Q: What does r2SCAN+rVV10 give for CaTiO3 (perovskite, 8 f.u. cell, 2 Ba in place of Ca, 2 Zr in place of Ti) (one special quasirandom structure, stress-free) (remark: not checked against measurements; the perovskite cell's tilts and polarity may come from its cation order)?
A: The ΔE_f w.r.t. 0.75 CaTiO3 + 0.25 BaZrO3 (both perovskite) is 211.5 meV per formula unit.